Task: estimate the r²SCAN result for hcp yttrium (P6_3/mmc).
Answer: polycrystalline shear wave velocity 2.373 km/s and Debye temperature from elastic constants 243.4 K
As measured, Y (P63/mmc) has a transverse speed of sound of 2.38 km/s (293 K) and a Debye temperature of 258 K (α, 0 K, from elastic constants).

Q: What does HSE give for SrCaNI (R3m)?
A: The polycrystalline shear wave velocity is 2.573 km/s and the Debye temperature from elastic constants is 291.4 K.

Task: estimate the GGA-PBEsol result for Ti2MnPt2CuIn2 (P-4m2).
Answer: polycrystalline shear wave velocity 1.652 km/s and Debye temperature from elastic constants 222.9 K

Q: What does GGA-PBEsol give for ZrRhGa (P6_3/mmc)?
A: The polycrystalline shear wave velocity is 2.571 km/s and the Debye temperature from elastic constants is 340.8 K.

Task: estimate the r²SCAN result for CrRhPd6 (P4/mmm) (remark: not the ground state; doubtful).
Answer: polycrystalline shear wave velocity 2.472 km/s and Debye temperature from elastic constants 336.6 K

Task: estimate the r²SCAN result for SrSiF (R-3m).
Answer: polycrystalline shear wave velocity 3.357 km/s and Debye temperature from elastic constants 407.4 K

Task: estimate the HSE result for BaZn2Si (Cmcm).
Answer: polycrystalline shear wave velocity 2.410 km/s and Debye temperature from elastic constants 278.4 K

Q: What does GGA-PBEsol give for Ga4AlSb2As3 (Imm2)?
A: The polycrystalline shear wave velocity is 2.659 km/s and the Debye temperature from elastic constants is 300.4 K.

Q: What does GGA-PBEsol give for MnCo2Mg3 (P4/mmm) (in the unit cell of MnCo2Tl3)?
A: The polycrystalline shear wave velocity is 2.466 km/s and the Debye temperature from elastic constants is 316.3 K.

Q: What does HSE give for Sn3GeO8 (C222)?
A: The polycrystalline shear wave velocity is 3.253 km/s and the Debye temperature from elastic constants is 466.1 K.

Task: estimate the r²SCAN result for RhCo2Ir2Al5 (P4/mmm) (in the unit cell of RhCo2Ni2Al5).
Answer: polycrystalline shear wave velocity 3.840 km/s and Debye temperature from elastic constants 557.6 K

Q: What does PET-OMat-S (machine-learned potential) give for MgLi2SiS4 (Aem2)?
A: The polycrystalline shear wave velocity is 2.673 km/s and the Debye temperature from elastic constants is 322.3 K.